Simulation summary

## TiO2 (Pnma), +2.25% shear strain between [100] and [010]
DFT (r2SCAN) results
electron effective mass: 2.33 m_e
lab value: unstrained TiO2 (anatase, I41/amd): electron mass = 1 m_e (smallest effective mass, slightly oxygen-deficient)

## Mn2HfTiO6 (R3)
DFT (LDA) results
maximum local spin moment: 4.041 μ_B

## ScInN2 (R-3m)
DFT (PBE) results
hole effective mass (harmonic mean over directions): 0.419 m_e
Voigt–Reuss–Hill shear modulus: 100.1 GPa
VRH Young's modulus: 253.2 GPa
stiffness matrix element C11: 355.4 GPa
stiffness matrix element C12: 103.9 GPa

## B1 erbium monoantimonide, (111)-plane biaxial strain: -2%
DFT (PBE) results
electronic density of states near the Fermi level (within about 0.2 eV): 2.972 states/eV per atom
avg. Fermi velocity v_F: 1.028 10⁵ m/s
spin polarization near the Fermi level: -85.13 %
maximum local spin moment: 2.551 μ_B
strain energy per atom: -27.08 meV/atom
average of the two in-plane principal stresses (tension taken as positive): -0.848 GPa
lab value: unstrained ErSb (Fm-3m): ordered moment = 7 μB (for Er)

## NiPdCoMn (#25), (001)-plane biaxial strain: -2%
DFT (LDA) results
electronic density of states near the Fermi level (within about 0.2 eV): 1.776 states/eV per atom
avg. Fermi velocity v_F: 1.549 10⁵ m/s
spin polarization near the Fermi level: 2.72 %
maximum local spin moment: 2.227 μ_B

## Mo2WZrN4 (#164)
PET-OMat-S (machine-learned potential) results
volume: 10.6 A^3/atom

## TiSi3C4 (#156)
DFT (PBE) results
formation enthalpy: -0.18 eV atom⁻¹

## Cs4WSO6 (P3)
DFT (LDA) results
calculated density: 4.885 g/cc
mean nearest-neighbor separation: 2.108 Å
a: 6.478 Å
c-axis lattice parameter: 7.891 Å
mean bond length between the S site and its 3 nearest neighbours: 1.537 Å